Calculated properties

3R-MoSSe in R3m | TPSS (remark: doubtful: it includes the strain energy of another functional's geometry) | ΔE<sub>f</sub> -0.76 eV atom⁻¹
FePt<sub>2</sub>Li intermetallic in No. 123 | DFT (PBEsol) (remark: not the ground state) | ab-plane unscreened plasma frequency 5.877 eV | c-axis unscreened plasma energy 6.231 eV | direction-averaged ρλ 8.248 10⁻¹⁶ Ω m² | basal-plane resistivity scaling figure of merit (ρ<sub>0λ</sub>) 8.809 10⁻¹⁶ Ω m² | ρλ along the c-axis 7.317 10⁻¹⁶ Ω m² | VRH Poisson's ratio 0.344